First-principles data

When the reaction SiH3CH3* → SiH2CH3* + H* on Si-terminated IrSi(011) (axes b < a < c) precovered with 5.1 F per nm² (1.57 nm² cell) is calculated with RPBE//rev-vdW-DF2 (remark: not checked against measurements; it may split as it lands), the reaction energy (each species adsorbed separately) is -1.33 eV.
We ran r²SCAN+rVV10//rev-vdW-DF2 on adsorbed SiH₂CH₃ splitting into adsorbed CH₃ and SiH₂ on tetragonal MoSi₂(110) with Mo/Si termination (remark: not checked against measurements) and found that its reaction energy (each species adsorbed separately) is 0.14 eV.